- KAsF6 (R-3, #148), +3% uniaxial strain along [0001]: DFT-PBEsol lowest optical phonon at the zone centre (negative if imaginary) 25.09 cm⁻¹, mean electronic relative permittivity 1.978, long-wavelength refractive index (mean over directions) 1.406, birefringence (extraordinary less ordinary index) 0.010